DFT results

SrCaIr₂O₆ (Amm2) / SevenNet-l3i5 (machine-learned potential) / isotropic aggregate VS: 2.719 km s⁻¹ / θD from elastic constants: 393.9 K
alpha-trisilicon tetranitride / DFT-LDA / E_f: -1.46 eV/atom [experimental value: formation enthalpy = -850.9 kJ/mol, or -1.26 eV/atom (α)]